First-principles data

An ordered monolayer of C6H6O (R-OH → RO* + ½ H2, R = phenyl) on clean Cu(111) (coverage 3.64 molecules nm⁻², 1 per surface cell) was studied in rev-vdW-DF2 (remark: this kind of calculation missed its lab check; such changes were mostly too negative), where its change in work function on coating equals -0.56 eV. Within BEEF-vdW on rev-vdW-DF2 geometries, an ordered monolayer of the thiol C10H5F17S (R-SH → RS* + ½ H2, R = 1H,1H,2H,2H-perfluorodecyl) on clean Mo(110) (coverage 3.58 molecules nm⁻², 1 per surface cell) (remark: this kind of calculation missed its lab check; such changes were mostly too negative) is found to have a change in work function on coating of 0.12 eV. Within BEEF-vdW on rev-vdW-DF2 geometries, an ordered monolayer of the alcohol C4H10O (R-OH → RO* + H*, R = butyl, H* on a surface anion) on bare monoclinic HfO2(-111) (2.29 molecules per nm², 1 per cell) (remark: this kind of calculation missed its lab check; such changes were mostly too negative) is found to have a change in work function on coating (the step in the vacuum level, with no band bending) of -0.63 eV. An ordered monolayer of the alkyne C6H10 (R-C≡CH → RCC* + ½ H2, R = butyl) on clean Ru(0001) (coverage 4.54 molecules nm⁻², 2 per surface cell) was studied in rev-vdW-DF2 (remark: this kind of calculation missed its lab check; such changes were mostly too negative), where its change in work function on coating equals -1.40 eV. Within r2SCAN+rVV10 on rev-vdW-DF2 geometries, an ordered monolayer of the sulfonic acid C10H5F17O3S (R-SO3H → RSO3* + ½ H2, R = 1H,1H,2H,2H-perfluorodecyl) on clean W(110) (coverage 3.54 molecules nm⁻², 1 per surface cell) (remark: this kind of calculation missed its lab check; such changes were mostly too negative) is found to have a change in work function on coating of -1.35 eV. An ordered monolayer of the phosphonic acid C12H27O3P (R-PO(OH)2 → RPO3* + H2, R = dodecyl) on clean Ta(110) (coverage 3.72 molecules nm⁻², 2 per surface cell) was studied in r2SCAN+rVV10 on rev-vdW-DF2 geometries (remark: this kind of calculation missed its lab check; such changes were mostly too negative), where its change in work function on coating equals -2.62 eV. Within BEEF-vdW on rev-vdW-DF2 geometries, an ordered monolayer of the phosphonic acid C11H23O3P (R-PO(OH)2 → RPO3H* + H*, R = undec-10-enyl, H* on a surface anion) on Al2O3(0001) (α phase, clean surface) (coverage 5.11 molecules nm⁻², 1 per surface cell) (remark: this kind of calculation missed its lab check; such changes were mostly too negative; protons moved, so the layer isn't quite the equation's product; includes a rearrangement of the surface) is found to have a change in work function on coating (the step in the vacuum level, with no band bending) of 0.39 eV. An ordered monolayer of the sulfonic acid C4H10O3S (R-SO3H → RSO3* + H*, R = butyl, H* on a surface anion) on adsorbate-free Cu2O(111) (coverage 4.84 molecules nm⁻², 3 per surface cell) was studied in rev-vdW-DF2 (remark: this kind of calculation missed its lab check; such changes were mostly too negative; a non-stoichiometric surface may be more stable; not every molecule is bonded to the surface; protons moved, so the layer isn't quite the equation's product; includes a rearrangement of the surface), where its change in work function on coating (the step in the vacuum level, with no band bending) equals -1.43 eV. Within BEEF-vdW on rev-vdW-DF2 geometries, an ordered monolayer of the aminosilane C16H37NSi (O-H* + R-SiMe2(NMe2) → O-SiMe2R* + HNMe2, R = dodecyl) on β-Si3N4(0001) with 6.0 OH and 6.0 NH per nm² (2 molecules per nm², 1 per cell) (remark: this kind of calculation missed its lab check; such changes were mostly too negative) is found to have a change in work function on coating (the step in the vacuum level, with no band bending) of -1.12 eV. An ordered monolayer of the amine C6H7N (R-NH2 → RNH2*, R = phenyl) on clean TiO2 anatase (101) (coverage 2.58 molecules nm⁻², 1 per surface cell) was studied in r2SCAN+rVV10 on rev-vdW-DF2 geometries (remark: this kind of calculation missed its lab check; such changes were mostly too negative), where its change in work function on coating (the step in the vacuum level, with no band bending) equals -1.50 eV. An ordered monolayer of the alkene C14H28 (Si-H* + R-CH=CH2 → Si-CH2CH2R*, R = dodecyl) on (111) face of Si with one Si–H bond per top-layer atom (coverage 5.21 molecules nm⁻², 2 per surface cell) was studied in BEEF-vdW on rev-vdW-DF2 geometries (remark: this kind of calculation missed its lab check; such changes were mostly too negative), where its change in work function on coating (the step in the vacuum level, with no band bending) equals -0.93 eV. Within BEEF-vdW on rev-vdW-DF2 geometries, an ordered monolayer of the aminosilane C12H29NSi (O-H* + R-SiMe2(NMe2) → O-SiMe2R* + HNMe2, R = octyl) on (0001)-oriented alpha-quartz SiO2 substrate with 9.7 geminal surface hydroxyls per nm² (coverage 2.44 molecules nm⁻², 2 per surface cell) (remark: this kind of calculation missed its lab check; such changes were mostly too negative) is found to have a change in work function on coating (the step in the vacuum level, with no band bending) of -0.98 eV. An ordered monolayer of the phosphonic acid C8H19O3P (R-PO(OH)2 → RPO3* + H2, R = octyl) on clean Co(0001) (coverage 4.76 molecules nm⁻², 1 per surface cell) was studied in BEEF-vdW on rev-vdW-DF2 geometries (remark: this kind of calculation missed its lab check; such changes were mostly too negative), where its change in work function on coating equals -1.59 eV. Within r2SCAN+rVV10 on rev-vdW-DF2 geometries, an ordered monolayer of the carboxylic acid C13H26O2 (R-COOH → RCOO* + H*, R = dodecyl, H* on a surface anion) on clean (001) surface of monoclinic WO3 (coverage 3.69 molecules nm⁻², 2 per surface cell) (remark: this kind of calculation missed its lab check; such changes were mostly too negative; protons moved, so the layer isn't quite the equation's product) is found to have a change in work function on coating (the step in the vacuum level, with no band bending) of -1.96 eV. An ordered monolayer of the carboxylic acid C11H5F17O2 (R-COOH → RCOO* + ½ H2, R = 1H,1H,2H,2H-perfluorodecyl) on adsorbate-free TiN(100) (coverage 2.8 molecules nm⁻², 1 per surface cell) was studied in r2SCAN+rVV10 on rev-vdW-DF2 geometries (remark: this kind of calculation missed its lab check; such changes were mostly too negative), where its change in work function on coating equals 0.96 eV. An ordered monolayer of the thiol C8H18S (R-SH → RS* + H*, R = octyl, H* on a surface anion) on bare rutile SnO2(110) (coverage 2.33 molecules nm⁻², 1 per surface cell) was studied in rev-vdW-DF2 (remark: this kind of calculation missed its lab check; sensitive to the slab's thickness; such changes were mostly too negative), where its change in work function on coating (the step in the vacuum level, with no band bending) equals -1.37 eV. Within BEEF-vdW on rev-vdW-DF2 geometries, an ordered monolayer of the thiol C18H38S (R-SH → RS* + ½ H2, R = octadecyl) on clean Ir(111) (coverage 3.93 molecules nm⁻², 1 per surface cell) (remark: this kind of calculation missed its lab check; such changes were mostly too negative) is found to have a change in work function on coating of -1.84 eV.